Ag<sub>4</sub>Mg<sub>8</sub>Ca (#139) by r2SCAN => spectral reflectance R(λ) at 450 nm 70 %, spectral reflectance R(λ) at 550 nm 77 %, spectral reflectance R(λ) at 633 nm 81 %, spectral reflectance R(λ) at 650 nm 82 %
Ag<sub>2</sub>LaSrGe<sub>2</sub> (#164) by r2SCAN => absolute value of the nuclear quadrupole coupling constant of germanium 21.1 MHz, Ge NQR frequency ν<sub>NQR</sub> (highest line) 3.52 MHz